Relaxed structures from a DFT study of Ca on Ga's site at the threading edge (a-type) dislocation in GaN (P63mc)

They can include metastable forms and reference structures, such as a clean host or a free molecule. Learned potentials proposed many of the starting structures, and made any amorphous part.

The defect in the dipole's cell (CaGa339N340, charge -1), relaxed in r2SCAN:
680
Lattice="27.1054 0 -0.0001 1.511 27.6512 -0.0001 0 0 10.3674" pbc="T T T"
Ga 16.186 1.611 0.001
Ga 19.52 1.551 0
Ga 22.861 1.6 0
Ga 12.816 1.768 0.002
Ga 26.25 1.752 0.002
Ga 2.558 1.932 0.002
Ga 9.425 1.946 0.002
Ga 4.123 4.734 0.002
Ga 7.866 4.753 0.003
Ga 17.96 9.771 -0.001
Ga 24.178 9.815 -0.001
Ga 11.895 10.133 0.001
Ga 10.526 13.127 0.002
Ga 4.452 13.268 0.001
Ga 7.514 13.288 0.002
Ca 21.035 15.197 0.005
Ga 15.046 15.674 0.002
Ga 27.012 15.778 0.001
Ga 12.066 15.868 0.005
Ga 2.91 15.979 0.005
Ga 9.043 16.018 0.006
Ga 5.973 16.059 0.005
Ga 16.735 18.415 0.001
Ga 25.328 18.478 0
Ga 13.7 18.611 0.004
Ga 1.273 18.69 0.004
Ga 4.379 18.8 0.005
Ga 7.507 18.819 0.006
Ga 10.623 18.751 0.006
Ga 18.848 21.139 0.005
Ga 23.212 21.161 0.003
Ga 15.579 21.288 -0.001
Ga 26.496 21.335 -0.001
Ga 12.341 21.449 0.002
Ga 2.653 21.491 0.002
Ga 9.118 21.543 0.003
Ga 5.892 21.559 0.003
Ga 21.031 23.708 0.006
Ga 17.523 23.907 0.007
Ga 24.548 23.925 0.007
Ga 14.145 24.077 0.002
Ga 27.947 24.101 0.002
Ga 4.197 24.243 0.002
Ga 10.809 24.227 0.002
Ga 7.507 24.284 0.002
Ga 19.344 26.495 0.001
Ga 22.72 26.497 0.001
Ga 15.937 26.664 0.004
Ga 26.142 26.668 0.004
Ga 2.444 26.841 0.003
Ga 12.552 26.837 0.003
Ga 5.836 26.992 0.002
Ga 9.176 26.991 0.002
N 17.973 9.799 1.943
N 21.077 9.767 1.936
N 24.174 9.842 1.942
N 14.904 9.952 1.945
N 11.876 10.146 1.947
N 27.212 10.051 1.94
N 3.036 10.377 1.925
N 8.942 10.42 1.927
N 5.989 10.651 1.903
N 19.52 12.556 1.923
N 22.578 12.578 1.922
N 16.5 12.702 1.929
N 25.584 12.773 1.926
N 13.506 12.918 1.944
N 1.438 13.069 1.936
N 10.531 13.138 1.941
N 4.439 13.295 1.932
N 7.526 13.316 1.934
N 18.044 15.424 1.915
N 24.025 15.468 1.914
N 15.071 15.691 1.945
N 26.985 15.79 1.941
N 12.08 15.884 1.946
N 2.893 15.994 1.942
N 9.055 16.035 1.945
N 5.972 16.072 1.944
N 19.575 18.124 1.901
N 22.485 18.141 1.9
N 16.689 18.445 1.937
N 25.369 18.503 1.935
N 13.682 18.626 1.947
N 1.289 18.7 1.945
N 4.385 18.805 1.949
N 10.621 18.761 1.95
N 18.581 21.17 1.932
N 23.472 21.19 1.932
N 26.581 21.346 1.95
N 19.52 1.529 1.965
N 16.189 1.586 1.967
N 22.859 1.572 1.966
N 12.814 1.746 1.967
N 26.254 1.725 1.966
N 2.563 1.908 1.969
N 9.42 1.925 1.97
N 5.995 2.087 1.976
N 17.879 4.272 1.96
N 21.165 4.257 1.959
N 24.475 4.329 1.961
N 14.582 4.367 1.962
N 0.735 4.49 1.964
N 11.239 4.535 1.966
N 4.17 4.706 1.974
N 7.817 4.727 1.975
N 19.523 6.999 1.951
N 22.734 7.02 1.951
N 16.318 7.065 1.954
N 25.959 7.134 1.954
N 13.117 7.211 1.957
N 2.095 7.359 1.953
N 9.89 7.413 1.955
N 5.212 7.797 1.954
N 6.78 7.808 1.955
N 7.51 18.824 1.95
N 15.49 21.303 1.951
N 2.68 21.487 1.954
N 9.114 21.539 1.957
N 12.314 21.45 1.955
N 5.899 21.553 1.956
N 21.03 23.646 1.983
N 17.508 23.893 1.971
N 24.562 23.908 1.971
N 14.135 24.064 1.963
N 27.958 24.083 1.963
N 4.2 24.225 1.963
N 10.807 24.212 1.963
N 7.508 24.27 1.963
N 19.348 26.463 1.972
N 22.715 26.463 1.972
N 15.936 26.64 1.968
N 26.144 26.639 1.968
N 2.445 26.814 1.966
N 12.552 26.815 1.967
N 5.832 26.967 1.969
N 9.179 26.968 1.969
N 21.036 15.298 2.189
Ga 19.915 19.944 2.483
Ga 22.142 19.961 2.482
Ga 17.849 0.673 2.593
Ga 21.192 0.672 2.593
Ga 14.469 0.828 2.595
Ga 24.587 0.824 2.595
Ga 0.89 0.999 2.596
Ga 11.083 1.003 2.596
Ga 4.309 1.17 2.593
Ga 7.68 1.172 2.593
Ga 16.215 3.436 2.593
Ga 19.519 3.378 2.592
Ga 22.831 3.42 2.592
Ga 12.878 3.587 2.594
Ga 26.188 3.563 2.593
Ga 2.485 3.749 2.598
Ga 9.497 3.769 2.598
Ga 5.995 3.967 2.599
Ga 17.907 6.119 2.591
Ga 21.135 6.102 2.591
Ga 14.682 6.213 2.593
Ga 24.375 6.172 2.59
Ga 0.532 6.329 2.592
Ga 11.448 6.378 2.592
Ga 3.819 6.532 2.593
Ga 8.174 6.554 2.595
Ga 19.52 8.843 2.59
Ga 16.399 8.91 2.594
Ga 22.649 8.863 2.59
Ga 25.76 8.975 2.594
Ga 13.324 9.058 2.595
Ga 1.7 9.187 2.596
Ga 10.291 9.248 2.599
Ga 4.61 9.555 2.592
Ga 7.378 9.571 2.592
Ga 17.978 11.642 2.579
Ga 21.057 11.609 2.569
Ga 24.132 11.684 2.579
Ga 14.948 11.801 2.589
Ga 27.148 11.898 2.587
Ga 11.947 11.999 2.594
Ga 3.006 12.2 2.593
Ga 8.973 12.242 2.595
Ga 5.987 12.408 2.595
Ga 19.499 14.37 2.633
Ga 22.586 14.392 2.632
Ga 16.497 14.54 2.577
Ga 25.584 14.608 2.576
Ga 13.521 14.767 2.594
Ga 1.441 14.901 2.593
Ga 10.527 14.971 2.596
Ga 4.448 15.1 2.597
Ga 7.507 15.121 2.598
Ga 21.037 17.108 2.613
Ga 18.066 17.245 2.565
Ga 24.006 17.287 2.565
Ga 15.133 17.534 2.592
Ga 26.935 17.622 2.592
Ga 12.116 17.72 2.595
Ga 2.861 17.816 2.596
Ga 5.952 17.893 2.597
Ga 9.052 17.858 2.597
Ga 16.985 20.262 2.587
Ga 25.079 20.313 2.587
Ga 13.86 20.454 2.588
Ga 28.221 20.52 2.589
Ga 4.306 20.631 2.592
Ga 10.693 20.589 2.592
Ga 7.504 20.652 2.593
Ga 19.158 22.917 2.596
Ga 22.907 22.936 2.596
Ga 15.763 23.119 2.587
Ga 26.316 23.157 2.588
Ga 2.562 23.313 2.591
Ga 12.434 23.279 2.59
Ga 5.865 23.385 2.592
Ga 9.145 23.372 2.592
Ga 21.031 25.546 2.591
Ga 17.597 25.722 2.594
Ga 24.474 25.734 2.594
Ga 14.205 25.896 2.594
Ga 27.886 25.912 2.594
Ga 4.168 26.062 2.593
Ga 7.506 26.111 2.593
Ga 10.836 26.052 2.593
N 17.909 6.121 4.544
N 21.128 6.106 4.544
N 14.705 6.212 4.545
N 24.352 6.175 4.543
N 0.453 6.319 4.541
N 11.531 6.364 4.543
N 3.564 6.489 4.523
N 8.437 6.51 4.524
N 19.515 8.833 4.534
N 16.396 8.897 4.536
N 22.645 8.852 4.533
N 13.338 9.04 4.537
N 25.748 8.96 4.533
N 1.664 9.165 4.531
N 10.332 9.223 4.535
N 4.54 9.539 4.504
N 7.453 9.556 4.505
N 17.958 11.617 4.518
N 21.057 11.58 4.508
N 24.15 11.659 4.516
N 14.936 11.781 4.533
N 27.16 11.88 4.529
N 11.94 11.977 4.537
N 3.005 12.192 4.524
N 8.978 12.235 4.527
N 5.989 12.372 4.515
N 16.481 14.525 4.516
N 25.603 14.596 4.515
N 13.509 14.746 4.537
N 1.453 14.889 4.531
N 10.519 14.959 4.537
N 4.456 15.083 4.531
N 7.5 15.104 4.532
N 21.039 17.043 4.54
N 18.082 17.25 4.496
N 23.994 17.293 4.495
N 15.145 17.519 4.537
N 26.925 17.613 4.534
N 12.118 17.71 4.541
N 2.859 17.808 4.538
N 9.048 17.85 4.541
N 5.95 17.887 4.54
N 20.247 19.877 4.531
N 21.814 19.888 4.53
N 17.133 20.255 4.545
N 24.935 20.309 4.544
N 13.904 20.454 4.549
N 28.178 20.524 4.548
N 4.294 20.636 4.548
N 10.703 20.591 4.549
N 7.503 20.657 4.549
N 17.844 0.698 4.56
N 21.196 0.699 4.56
N 14.468 0.852 4.558
N 24.587 0.853 4.558
N 0.889 1.028 4.56
N 11.083 1.027 4.56
N 4.315 1.203 4.564
N 7.675 1.203 4.564
N 19.518 3.393 4.553
N 22.83 3.439 4.553
N 16.214 3.452 4.554
N 12.884 3.601 4.555
N 26.181 3.582 4.554
N 2.473 3.763 4.562
N 9.511 3.779 4.563
N 5.996 4.025 4.575
N 19.473 14.329 4.566
N 22.616 14.352 4.566
N 19.207 22.95 4.567
N 22.86 22.97 4.566
N 15.782 23.132 4.558
N 26.298 23.174 4.557
N 2.556 23.332 4.555
N 12.439 23.294 4.555
N 5.863 23.401 4.554
N 9.145 23.387 4.554
N 21.031 25.584 4.568
N 17.601 25.745 4.562
N 24.469 25.761 4.561
N 14.205 25.92 4.559
N 27.885 25.941 4.558
N 4.171 26.091 4.559
N 7.506 26.133 4.558
N 10.832 26.077 4.559
Ga 4.884 7.716 5.088
Ga 7.111 7.731 5.089
Ga 16.187 1.612 5.184
Ga 19.52 1.552 5.184
Ga 22.86 1.601 5.184
Ga 12.817 1.768 5.185
Ga 26.249 1.753 5.185
Ga 2.557 1.933 5.185
Ga 9.426 1.946 5.185
Ga 5.996 2.121 5.183
Ga 17.88 4.29 5.182
Ga 21.162 4.277 5.181
Ga 14.589 4.383 5.181
Ga 24.467 4.35 5.181
Ga 0.713 4.507 5.179
Ga 11.261 4.546 5.179
Ga 4.122 4.735 5.186
Ga 7.866 4.753 5.187
Ga 19.522 7.009 5.18
Ga 22.72 7.031 5.179
Ga 16.332 7.071 5.18
Ga 25.913 7.141 5.178
Ga 13.166 7.211 5.179
Ga 1.946 7.353 5.18
Ga 10.042 7.403 5.182
Ga 17.971 9.801 5.179
Ga 21.074 9.769 5.177
Ga 24.168 9.844 5.179
Ga 14.911 9.946 5.182
Ga 27.193 10.046 5.182
Ga 11.896 10.133 5.185
Ga 3.011 10.377 5.18
Ga 8.969 10.418 5.182
Ga 5.989 10.576 5.17
Ga 19.517 12.52 5.177
Ga 22.582 12.542 5.177
Ga 16.502 12.696 5.178
Ga 25.583 12.768 5.178
Ga 13.504 12.898 5.183
Ga 1.441 13.059 5.182
Ga 10.528 13.126 5.186
Ga 4.45 13.267 5.185
Ga 7.514 13.288 5.186
Ga 21.038 15.255 5.165
Ga 18.04 15.431 5.178
Ga 24.032 15.475 5.178
Ga 15.078 15.664 5.181
Ga 26.982 15.768 5.181
Ga 12.079 15.866 5.188
Ga 2.896 15.976 5.188
Ga 9.046 16.017 5.19
Ga 5.969 16.058 5.189
Ga 19.639 18.113 5.178
Ga 22.426 18.131 5.178
Ga 16.739 18.414 5.185
Ga 25.322 18.476 5.184
Ga 13.704 18.607 5.189
Ga 1.268 18.685 5.189
Ga 10.625 18.748 5.19
Ga 4.376 18.797 5.189
Ga 7.507 18.817 5.19
Ga 18.856 21.115 5.185
Ga 23.204 21.138 5.184
Ga 15.58 21.286 5.184
Ga 26.495 21.333 5.184
Ga 12.342 21.447 5.186
Ga 2.652 21.489 5.186
Ga 9.119 21.542 5.187
Ga 5.891 21.558 5.187
Ga 21.031 23.702 5.191
Ga 17.527 23.898 5.19
Ga 24.544 23.917 5.19
Ga 14.146 24.076 5.186
Ga 27.946 24.1 5.186
Ga 4.196 24.242 5.186
Ga 10.809 24.226 5.186
Ga 7.507 24.284 5.186
Ga 19.345 26.493 5.185
Ga 22.719 26.495 5.185
Ga 15.939 26.662 5.187
Ga 26.141 26.666 5.188
Ga 2.443 26.841 5.187
Ga 12.553 26.837 5.187
Ga 5.835 26.992 5.185
Ga 9.176 26.991 5.185
N 19.52 1.529 7.149
N 22.859 1.572 7.15
N 26.254 1.724 7.149
N 17.879 4.272 7.143
N 21.165 4.257 7.143
N 24.475 4.328 7.144
N 14.582 4.367 7.145
N 0.735 4.49 7.148
N 11.239 4.535 7.15
N 19.522 6.997 7.134
N 22.736 7.018 7.134
N 16.318 7.064 7.136
N 25.96 7.134 7.136
N 13.117 7.211 7.14
N 2.095 7.359 7.136
N 9.89 7.413 7.139
N 5.212 7.797 7.137
N 6.78 7.808 7.138
N 17.971 9.799 7.122
N 21.077 9.76 7.121
N 24.176 9.842 7.12
N 14.904 9.953 7.129
N 11.876 10.146 7.13
N 27.212 10.051 7.125
N 3.037 10.377 7.109
N 8.942 10.42 7.111
N 5.989 10.651 7.087
N 19.525 12.519 7.094
N 22.574 12.541 7.094
N 16.504 12.706 7.121
N 25.58 12.776 7.119
N 13.506 12.917 7.128
N 1.438 13.069 7.12
N 10.531 13.138 7.125
N 4.439 13.295 7.116
N 7.526 13.316 7.117
N 21.036 15.286 7.11
N 18.024 15.448 7.095
N 24.044 15.491 7.095
N 15.072 15.688 7.123
N 26.985 15.786 7.12
N 12.081 15.884 7.129
N 2.893 15.994 7.124
N 9.055 16.035 7.128
N 5.972 16.072 7.127
N 19.554 18.139 7.078
N 22.507 18.157 7.077
N 16.686 18.446 7.122
N 25.371 18.504 7.12
N 13.68 18.626 7.13
N 1.29 18.7 7.128
N 4.385 18.805 7.132
N 7.51 18.824 7.134
N 10.621 18.761 7.133
N 18.585 21.169 7.112
N 23.469 21.19 7.111
N 15.49 21.304 7.134
N 26.581 21.347 7.134
N 2.68 21.487 7.138
N 9.114 21.539 7.14
N 12.315 21.45 7.138
N 5.899 21.553 7.14
N 14.134 24.065 7.147
N 27.958 24.084 7.147
N 4.2 24.224 7.147
N 10.807 24.212 7.147
N 7.508 24.27 7.147
N 2.445 26.814 7.15
N 16.189 1.586 7.15
N 12.814 1.746 7.15
N 2.563 1.908 7.152
N 9.42 1.925 7.153
N 5.995 2.087 7.16
N 4.17 4.707 7.157
N 7.817 4.726 7.159
N 21.031 23.646 7.167
N 17.508 23.893 7.154
N 24.562 23.908 7.153
N 19.348 26.463 7.156
N 22.715 26.463 7.156
N 15.936 26.64 7.151
N 26.145 26.639 7.151
N 12.552 26.815 7.15
N 5.833 26.967 7.152
N 9.179 26.968 7.153
Ga 19.483 14.353 7.73
Ga 22.603 14.375 7.731
Ga 21.037 17.116 7.722
Ga 19.916 19.948 7.686
Ga 22.142 19.964 7.684
Ga 17.849 0.673 7.776
Ga 21.192 0.672 7.776
Ga 14.469 0.828 7.778
Ga 24.588 0.824 7.778
Ga 0.89 0.999 7.779
Ga 11.082 1.003 7.779
Ga 4.309 1.17 7.777
Ga 7.68 1.172 7.777
Ga 16.214 3.436 7.776
Ga 19.519 3.378 7.776
Ga 22.831 3.42 7.776
Ga 12.878 3.587 7.777
Ga 26.188 3.563 7.777
Ga 2.486 3.749 7.782
Ga 9.497 3.769 7.782
Ga 5.995 3.967 7.782
Ga 17.906 6.118 7.775
Ga 21.135 6.102 7.774
Ga 14.682 6.213 7.775
Ga 24.376 6.171 7.774
Ga 0.532 6.329 7.774
Ga 11.448 6.378 7.776
Ga 3.819 6.532 7.777
Ga 8.174 6.554 7.779
Ga 19.517 8.841 7.772
Ga 16.399 8.909 7.776
Ga 22.652 8.861 7.772
Ga 25.76 8.974 7.776
Ga 13.324 9.058 7.78
Ga 1.7 9.188 7.781
Ga 10.291 9.248 7.782
Ga 4.61 9.555 7.776
Ga 7.378 9.571 7.776
Ga 17.979 11.638 7.778
Ga 21.057 11.597 7.77
Ga 24.131 11.681 7.777
Ga 14.948 11.801 7.775
Ga 27.148 11.899 7.773
Ga 11.947 11.999 7.778
Ga 3.006 12.199 7.777
Ga 8.973 12.242 7.779
Ga 5.987 12.408 7.778
Ga 16.498 14.544 7.78
Ga 25.583 14.612 7.779
Ga 13.521 14.768 7.777
Ga 1.441 14.901 7.776
Ga 10.527 14.971 7.779
Ga 4.448 15.1 7.78
Ga 7.507 15.121 7.781
Ga 18.063 17.252 7.771
Ga 24.009 17.294 7.771
Ga 15.131 17.532 7.773
Ga 26.937 17.62 7.773
Ga 12.115 17.72 7.778
Ga 2.862 17.815 7.779
Ga 5.952 17.892 7.78
Ga 9.052 17.858 7.78
Ga 16.986 20.263 7.769
Ga 25.078 20.314 7.769
Ga 13.861 20.454 7.771
Ga 28.22 20.52 7.772
Ga 4.306 20.63 7.776
Ga 10.693 20.589 7.775
Ga 7.504 20.652 7.777
Ga 19.157 22.918 7.779
Ga 22.908 22.937 7.778
Ga 15.763 23.12 7.771
Ga 26.317 23.158 7.771
Ga 2.562 23.313 7.774
Ga 12.434 23.279 7.774
Ga 5.865 23.385 7.776
Ga 9.145 23.372 7.776
Ga 21.031 25.547 7.775
Ga 17.596 25.723 7.777
Ga 24.474 25.735 7.777
Ga 14.204 25.896 7.777
Ga 27.887 25.912 7.777
Ga 4.168 26.062 7.777
Ga 7.506 26.111 7.777
Ga 10.836 26.052 7.777
N 19.257 14.204 9.585
N 22.829 14.231 9.587
N 21.041 17.188 9.583
N 17.844 0.699 9.744
N 21.196 0.7 9.744
N 14.466 0.853 9.742
N 24.588 0.854 9.741
N 0.89 1.028 9.743
N 11.082 1.027 9.744
N 4.315 1.203 9.748
N 7.675 1.203 9.748
N 19.518 3.391 9.737
N 22.83 3.437 9.736
N 16.213 3.45 9.737
N 12.883 3.6 9.738
N 26.182 3.581 9.738
N 2.475 3.762 9.745
N 9.51 3.779 9.747
N 17.908 6.116 9.728
N 21.128 6.101 9.727
N 14.7 6.206 9.728
N 24.353 6.171 9.727
N 0.457 6.313 9.724
N 11.53 6.363 9.727
N 3.565 6.488 9.706
N 8.436 6.509 9.708
N 19.514 8.823 9.716
N 22.645 8.843 9.716
N 16.385 8.879 9.718
N 25.759 8.942 9.715
N 13.335 9.038 9.721
N 1.667 9.163 9.715
N 10.33 9.222 9.719
N 4.54 9.538 9.688
N 7.453 9.555 9.689
N 17.929 11.565 9.712
N 21.056 11.577 9.711
N 24.178 11.609 9.711
N 14.926 11.776 9.716
N 27.169 11.876 9.713
N 11.936 11.977 9.721
N 3.009 12.192 9.708
N 8.977 12.234 9.711
N 5.99 12.371 9.699
N 16.419 14.529 9.713
N 25.664 14.601 9.711
N 13.485 14.748 9.72
N 1.475 14.891 9.714
N 10.51 14.959 9.719
N 4.465 15.083 9.714
N 7.5 15.104 9.715
N 18.077 17.245 9.7
N 24.001 17.29 9.699
N 15.137 17.525 9.719
N 26.933 17.619 9.716
N 12.114 17.712 9.725
N 2.863 17.811 9.722
N 5.951 17.888 9.724
N 9.047 17.851 9.725
N 20.247 19.933 9.732
N 21.814 19.944 9.732
N 17.133 20.259 9.728
N 24.936 20.314 9.727
N 13.902 20.457 9.732
N 28.181 20.527 9.731
N 4.295 20.638 9.732
N 10.702 20.593 9.733
N 7.503 20.658 9.732
N 19.2 22.969 9.749
N 22.866 22.988 9.748
N 15.781 23.135 9.742
N 26.299 23.177 9.741
N 2.557 23.334 9.738
N 12.438 23.296 9.739
N 5.863 23.402 9.737
N 9.144 23.387 9.738
N 17.598 25.751 9.745
N 24.472 25.767 9.744
N 14.205 25.921 9.742
N 27.885 25.942 9.742
N 4.172 26.091 9.743
N 7.506 26.133 9.742
N 10.832 26.077 9.743
N 5.997 4.025 9.759
N 21.031 25.589 9.751
Ga 4.885 7.715 10.272
Ga 7.111 7.731 10.273
Ga 19.48 12.505 10.343
Ga 22.618 12.529 10.343
Ga 25.587 12.765 10.349
Ga 18.016 15.397 10.339
Ga 24.055 15.444 10.339
Ga 19.651 18.131 10.342
Ga 22.415 18.15 10.343
Ga 5.996 2.12 10.366
Ga 17.88 4.287 10.366
Ga 21.162 4.273 10.365
Ga 24.467 4.347 10.364
Ga 14.587 4.38 10.365
Ga 0.715 4.503 10.363
Ga 11.26 4.545 10.363
Ga 19.522 7.003 10.363
Ga 22.719 7.024 10.362
Ga 16.326 7.06 10.364
Ga 25.918 7.131 10.363
Ga 13.164 7.209 10.363
Ga 1.948 7.351 10.363
Ga 10.041 7.402 10.365
Ga 21.074 9.762 10.36
Ga 14.91 9.943 10.364
Ga 27.194 10.043 10.364
Ga 3.012 10.377 10.363
Ga 8.968 10.418 10.366
Ga 5.99 10.576 10.354
Ga 16.496 12.693 10.351
Ga 13.5 12.9 10.365
Ga 1.444 13.061 10.363
